TaW2CoB3 (Cmcm), (170) surface by r2SCAN => workfunction 4.4 eV
YWC2 (Pnma), (103) surface by r2SCAN => workfunction 3.4 eV
(0001)-oriented AgCu5Ba4 surface (R3m) by r2SCAN => workfunction 2.5 eV
(1 0 6)-oriented TaTi3LaN5 surface (Pmmn) by PBEsol => workfunction 3.0 eV
WFeAl2Si2 (Pmma), (001) surface, no spin by r2SCAN => workfunction 3.2 eV
(1 1 2)-oriented Cr2TiB4 surface (Immm) by r2SCAN => workfunction 4.8 eV
(1 1 0)-oriented PdSrSi surface (P213) by r2SCAN => workfunction 2.5 eV
Cu2NS4 (Pca21), (010) surface by r2SCAN+rVV10 => workfunction 5.2 eV